Computed values

monoclinic Sc₅RbTe₇Se (Cm) by HSE06 (remark: doubtful: it includes the strain energy of another functional's geometry) => energy of mixing from RbSc5Te8 and RbSc5Se8 in the C2/m structure -3.604 meV/atom